Simulation summary

formula; symmetry; system; theory; remark; result
Rb2BaPb2UO9; P-3m1; -; HSE06; -; formation energy -1.96 eV/atom
NaMgScTeSe2; Imm2, no. 44; -; r²SCAN; -; net magnetic moment 0.00 μB/atom
Cd3Ni2InO6; C2/m, no. 12; -; r²SCAN; -; net magnetic moment 0.29 μB/atom
CsKNaAlH2F4; I-4m2, no. 119; -; HSE06; -; "theoretical least direct gap 6.98 eV; theoretical band gap with spin-orbit coupling 6.97 eV"
ScTi(BO3)2; P2/c, no. 13; temperature: 300, grain: 20; Boltzmann equation in r2SCAN; without scattering by spins; "mean lattice thermal conductivity at 300 K by the Boltzmann equation in r2SCAN 12.94 W/(m K); lattice thermal conductivity in its worst direction at 300 K by the Boltzmann equation in r2SCAN 12.28 W/(m K); ratio of the best direction's lattice thermal conductivity to the worst's at 300 K by the Boltzmann equation in r2SCAN 1.13; mean lattice thermal conductivity in r2SCAN at 300 K in grains of 20 nm 6.1 W/(m K)"
SbAs3O6; R3c, no. 161; (40-41) surface plane; r²SCAN; perhaps lowered by a distortion; surface energy 0.21 J/m2
RhBO3; P6_322, no. 182; -; r²SCAN; -; net magnetic moment 0.00 μB/atom
Mg4MnO5; R-3m, no. 166; temperature: 300, grain: 20; Boltzmann equation in PET-OMat, on a structure that the potential relaxed and DFT didn't; -; "share of the lattice thermal conductivity that is tunnelling between modes at 300 K by the Boltzmann equation in a learned potential 4.47 %; share of the heat-carrying phonons' scattering that is by four-phonon collisions at 300 K by the Boltzmann equation in a learned potential 9.1 %; free path beyond which half of the heat is carried at 300 K by the Boltzmann equation in a learned potential 13.3 nm; lattice thermal conductivity along a at 300 K by the Boltzmann equation in a learned potential 17.66 W/(m K); lattice thermal conductivity along b at 300 K by the Boltzmann equation in a learned potential 17.66 W/(m K); lattice thermal conductivity along c at 300 K by the Boltzmann equation in a learned potential 10.67 W/(m K)"
Li2Cd3GeTe3Se3; P1, no. 1; -; r²SCAN; -; formation energy -0.71 eV/atom
Ni5SnTe2; I4/mmm, no. 139; -; r2SCAN+rVV10; -; formation energy -0.21 eV/atom
MgAgAs; F-43m, no. 216; (331) surface plane; r²SCAN; -; surface energy 0.64 J/m2
Ca2YC6; C2/m, no. 12; -; r²SCAN; -; "density 2.97 g/cm³; cohesive energy 6.21 eV/atom; states at Fermi level 0.149 per eV per atom"